{"formula": "Zr6Ru6OsAl", "sg": "R-3", "xc": "r2SCAN", "average energy of a set of vacancies [eV]": 2.53}
{"formula": "ZnBe3Te4", "sg": "P3m1", "xc": "DD-RSH-CAM with spin-orbit coupling", "offset of the lowest direct gap above the band gap calculated with DD-RSH-CAM [eV]": 0.44}
{"formula": "Si3O6S", "sg": "P21", "xc": "an optimally tuned hybrid", "calculated E_gap [eV]": 4.94}
{"formula": "Ba3BiO", "sg": "Pm-3m", "xc": "r²SCAN+rVV10", "modulus of rigidity (G) [GPa]": 24, "Young modulus [GPa]": 62}
{"formula": "Sr2BiVO6", "sg": "Cmc21", "case": "interstitial H atom (H_i)", "xc": "r²SCAN, against HSE06's band edges", "donor level below the CBM [eV]": 1.26, "ionisation energy of the defect's deepest level with respect to the closer band edge [eV]": 1.26, "acceptor transition level relative to the valence band maximum [eV]": 2.93, "H⁺ interstitial formation energy at the top of the valence band (chemical potential from H2 gas) [eV]": -1.18}
{"formula": "CsNb3O7", "sg": "Pnma", "xc": "r2SCAN", "bulk modulus B_0 [GPa]": 53}
{"formula": "Zr5Al13Ge2", "sg": "Immm", "case": "(100) surface", "xc": "r2SCAN", "work function [eV]": 4.19}
{"formula": "Sc4Hf2N5", "sg": "C2/m", "case": "(131)-oriented surface", "xc": "r2SCAN", "E_surf [J/m^2]": 1.55}
{"formula": "CsAlGeO4", "sg": "Pma2", "case": "(100) surface", "xc": "r2SCAN", "remark": "may be polar", "E_surf [J/m^2]": 1.32}
{"formula": "TiWN2", "sg": "P-6m2", "xc": "r2SCAN", "modulus of rigidity (G) [GPa]": 241, "Young modulus [GPa]": 584}
{"formula": "Mn4Fe3CuAs4", "sg": "P-42m", "xc": "r2SCAN", "modulus of rigidity (G) [GPa]": 49, "Young modulus [GPa]": 125}
{"formula": "CuSO4", "sg": "Pnma", "case": "(011) surface", "xc": "r²SCAN+U+rVV10", "E_surf [J/m^2]": 0.56}